{"formula": "Sc₄C₂SSe", "sg": "#187", "case": "(112̄0) surface, 6.9 Å thick film", "xc": "r2SCAN", "ionization potential [eV]": 4.35}
{"formula": "intermetallic SrCaSn", "case": "(110)-cut slab, thickness of about 11 Å, with substitution of the outermost Ca by Mg", "xc": "HSE06", "ionization potential [eV]": 3.60}
{"formula": "Mg₂HgS₃ (magnesium mercury sulfide)", "sg": "#43", "case": "(010) surface, 12.1 Å thick film", "xc": "r2SCAN", "ionization potential [eV]": 6.52}
{"formula": "BeHgZnTe₃ (beryllium mercury zinc telluride)", "sg": "#44", "case": "(010) surface, 8.5 Å thick film", "xc": "sX-LDA", "ionization potential [eV]": 5.50}
{"formula": "Ca₂RhF₈ (calcium rhodium fluoride)", "sg": "#12", "case": "(001) surface, 12.7 Å thick film", "xc": "HSE06", "ionization potential [eV]": 7.83}
{"formula": "NiBiSe (nickel bismuth selenide)", "sg": "#198", "case": "(001) surface, 6.1 Å thick film", "xc": "r2SCAN+rVV10", "ionization potential [eV]": 4.68}
{"formula": "Ag2SnSe3", "sg": "Fdd2", "case": "(010) surface, 12.8 Å film", "xc": "HSE06", "ionization potential [eV]": 5.82}
{"formula": "BeHg₂Te₃ (beryllium mercury telluride)", "sg": "#36", "case": "(100) surface, 6.5 Å thick film", "xc": "HSE06", "ionization potential [eV]": 5.60}
{"formula": "Hf₄ZrS₄Se₆", "sg": "#8", "case": "freestanding sheet, 1L", "xc": "rVV10", "ionization potential [eV]": 5.88}
{"formula": "CsScCdBr6", "sg": "P312", "case": "(11-20) surface, 10.5 Å film", "xc": "r2SCAN", "ionization potential [eV]": 7.09}
{"formula": "TaMoReSe₆ (tantalum molybdenum rhenium selenide)", "case": "As_Se center (next to 1 Mo and 2 Re) in a sheet, 1 in every 18 substituted", "xc": "HSE06", "remark": "doubtful", "ionization potential [eV]": 5.66}
{"formula": "Li₃NbO₄ (lithium niobium oxide)", "sg": "#139", "case": "(100) surface, 10.2 Å thick film", "xc": "HISS+SOC", "ionization potential [eV]": 7.89}
{"formula": "Mg3Bi2", "case": "(0001) film, about 14 Å thick", "xc": "HSE12s", "ionization potential [eV]": 5.39}
{"formula": "PbO2", "sg": "Pnnm", "case": "(100) surface, 12.5 Å film", "xc": "HSE06", "ionization potential [eV]": 8.54}
{"formula": "Li₃BrI₂", "sg": "#44", "case": "(010) surface, 13.1 Å thick film", "xc": "optB86b-vdW", "ionization potential [eV]": 6.79}
{"formula": "ordered MgS₀.₅Te₀.₅", "sg": "#160", "case": "(112̄0) surface, 6.4 Å thick film", "xc": "HSE06", "ionization potential [eV]": 6.16}